Computed values

* In4PAsBiSb in Pm, monoclinic: DFT-PBEsol formation enthalpy -0.05 eV/atom
* Ru7Mo6 in R-3m, rhombohedral: r²SCAN+rVV10 formation enthalpy 0.16 eV/atom
* ordered AlSiTe0.5Se0.5 in P2/m, monoclinic: SG4 (remark: doubtful: it includes the strain energy of another functional's geometry) formation enthalpy -0.29 eV/atom
* Bi2ScKO6 in R3, rhombohedral: DFT (LDA) (remark: doubtful: it includes the strain energy of another functional's geometry) formation enthalpy -2.04 eV/atom
* Mg2GeO4 in C2/m: DFT-HSE06 (remark: doubtful: it includes the strain energy of another functional's geometry) formation enthalpy -2.30 eV/atom
* ordered Sr0.25Ca0.75Cu in P3m1, trigonal: DFT-r2SCAN formation enthalpy -0.09 eV/atom
* Sn2PdLu in P4/nmm, tetragonal: optPBE-vdW (remark: doubtful: it includes the strain energy of another functional's geometry) formation enthalpy -0.57 eV/atom
* Fe3U2Si in P63/mmc, hexagonal: DFT (LDA) (remark: doubtful: it includes the strain energy of another functional's geometry) formation enthalpy -0.49 eV/atom